At the r²SCAN+rVV10 shifted to the HSE06 gap level, monoclinic Ho(OH)2Cl (#11) shows a refractive index n (λ → ∞) of 1.81, an ε∞ of 3.27, a real part of the complex refractive index at 589 nm of 1.83, an optical anisotropy Δn in the long-wavelength limit of 0.062, a birefringence at a wavelength of 589 nm of 0.064 and an Abbe no. of 55.

According to r2SCAN, hexagonal Zr3Ru3SiP2 (#189) has a R at λ = 450 nm of 50 %, a R at λ = 550 nm of 54 %, a R at λ = 633 nm of 54 % and a R at λ = 650 nm of 53 %.

According to r²SCAN+rVV10, monoclinic Tl3ScPu2S6 (#12) has a formation energy per atom of -1.54 eV/atom.

According to r²SCAN+rVV10, triclinic C22H18CuLu2N2O18 (#2) has a N atomic magnetic moment μ(N) of 0.05 Bohr magnetons and a Cu atomic magnetic moment μ(Cu) of 0.67 Bohr magnetons.

At the r2SCAN level, orthorhombic LaNiRu (#74) shows a bare Drude plasma energy of 3.69 eV, a lowest principal unscreened plasma frequency of 2.39 eV, a ħω of the lowest plasmon of 11.00 eV, a plasmonic figure of merit −ε′/ε″ at 633 nm of 0.03, an αs (opaque sample) of 39 % and a visible light transmission (VLT) through a 10 nm film of 18 %.

At the r2SCAN level, rhombohedral V2Cr2Al (#166) shows a shear modulus G of 74.5 GPa, an elastic modulus of 179 GPa, a Poisson ratio (ν) of 0.20, a ρ_calc of 5.73 g/cm^3, a modulus of hydrostatic compression of 99.0 GPa and an elastic anisotropy (universal index) of 0.05.

At the r2SCAN level, tetragonal Fe2Pt9Zn (#123) shows a plasma frequency ωp of 4.02 eV, a √⟨v_F²⟩ of 3.49 ×10⁵ m/s, a figure of merit ρ0λ of 11.5 ×10⁻¹⁶ Ω m², a ħω_p,min of 3.72 eV, a largest principal plasma frequency of 4.17 eV and a resistivity–mean free path product along the best axis of 10.4 ×10⁻¹⁶ Ω m².

At the r2SCAN level, BaUPO2 (Cmcm) shows an energy offset ΔE to the next same-spin valence band of 0.00 eV.

At the r2SCAN level, orthorhombic Pr2NpO6 (#58) shows an electron effective mass of 8.40 mₑ.

At the r2SCAN level, Cu2O3 (Cmmm) shows a mean Bader effective charge QB of Cu of 1.37 e and a mean Bader effective charge QB of O of -0.91 e.

According to r²SCAN+rVV10, monoclinic C7H5NSSe (#14) has a hole effective mass along b of 4.0 mₑ, a hole mass 11° off the c-axis of 21 mₑ and a hole effective mass at 11 degrees from the direction perpendicular to the bc plane of 36 mₑ.

According to r2SCAN, Ta3Mo2Pd (P4/mmm) has a volume-specific absorption cross-section σ_abs/V of a small sphere in H₂O (400–700 nm) of 11 μm²/μm³ and a volume-specific absorption cross-section σ_abs/V of a small sphere in H₂O (700–1350 nm) of 3.6 μm²/μm³.

At the r2SCAN level, tetragonal Sc2MoMn5B2 (#127) shows a NN Mn–B separation of 2.18 angstrom, a NN Mo–Mn separation of 2.61 angstrom and a NN Sc–B separation of 2.67 angstrom.

At the r2SCAN level, tetragonal ScNiPtZn (#119) shows an imaginary part of the dielectric constant due to interband transitions at 0.5 eV of 14, an imaginary part of the dielectric constant due to interband transitions at 0.75 eV of 26, an imaginary part of the dielectric constant due to interband transitions at 1 eV of 43, an imaginary part of the dielectric constant due to interband transitions at 1.25 eV of 35, an imaginary part of the dielectric constant due to interband transitions at 1.5 eV of 26 and an imaginary part of the dielectric constant due to interband transitions at 2 eV of 21.

According to r2SCAN, Pd6Au3Sb (P21/m) has a N(EF) of 0.34 per eV per atom.

According to r2SCAN, Pd9CuIn2 (P4/mmm) has a mean Pd Bader volume of 16.0 Å3, a mean Cu Bader volume of 11.4 Å3 and a mean In Bader volume of 14.4 Å3.

According to r²SCAN+U, trigonal CsFe(SO4)2 (#147) has an electron effective mass in the ab plane of 6.1 mₑ.

According to r²SCAN+rVV10, PdAsS (Pbcn) has an electron effective mass along c of 1.1 mₑ, an electron mass parallel to the b-axis of 1.9 mₑ and an a-axis electron effective mass of 3.8 mₑ.

At the HSE06 level, monoclinic C18H12N6O4Zn (#5) shows a calculated smallest direct band-gap energy Eg,dir of 4.39 eV and a calculated band gap with SOC of 4.39 eV.

According to r2SCAN, cubic CoRuAlGe (#216) has an imaginary part of the dielectric constant due to interband transitions at 0.5 eV of 26, an imaginary part of the dielectric constant due to interband transitions at 0.75 eV of 25, an imaginary part of the dielectric constant due to interband transitions at 1 eV of 26, an imaginary part of the dielectric constant due to interband transitions at 1.25 eV of 26, an imaginary part of the dielectric constant due to interband transitions at 1.5 eV of 22 and an imaginary part of the dielectric constant due to interband transitions at 2 eV of 17.

At the r2SCAN level, tetragonal Sc2ZrInO (#123) shows a bare Drude plasma energy of 3.19 eV, a lowest principal unscreened plasma frequency of 3.02 eV, a ħω of the lowest plasmon of 8.08 eV, an αs (opaque sample) of 47 %, a visible light transmission (VLT) through a 10 nm film of 24 % and a hyperbolic spectral bandwidth Δ(ħω) of 0.00 eV.

According to r2SCAN, triclinic Pd3AuGa (#2) has a density of states at the Fermi energy including spin-orbit interaction of 0.40 per eV per atom.

At the r2SCAN level, tetragonal Au6AlGe (#139) shows a size of the Ge NMR quadrupolar coupling CQ of 29.0 MHz and a highest ν_NQR(Ge) of 4.84 MHz.

According to HSE06, NaTlW2O8 (P2/c) has a calculated bandgap energy of 3.91 eV.